Calculated properties

[r²SCAN+rVV10] bare AlN(000-1)-2×2 surface with Al adatoms, reaction H2(g) → H* + H* (dissociative adsorption; H goes to the Al adatom and H to the N rest atom) at an adatom and the nearest rest atom (bare Al and bare N), periodic surface cell, 1.00 nm²: zero-point correction to E_a from the adsorbed state = -0.03 eV, change in the transition-state energy on including ZPE, versus separated reactants = 0.06 eV, change in zero-point energy on adsorption, before reaction = 0.10 eV, ZPE(product) − ZPE(separated reactants) = 0.22 eV
[r²SCAN ΔSCF on r²SCAN+rVV10 geometries] TMS-functionalized α-cristobalite SiO2(101) with 2.4 O-TMS and 2.4 OH per nm², F atom (in C4F6; bonded to C; F-C 1.38 Å; one of 3 alike) of reacted hexafluorobutadiene (turned into C5H3F6 (with CH3 from the slab, on Si)), 0.61 nm⁻² coverage (remark: its lab check passed, but had no case like this; one of several forms of this termination; other products may be lower): F 1s XPS binding energy referred to the vacuum level of the surface before adsorption and calibrated to a single measured peak = 691.68 eV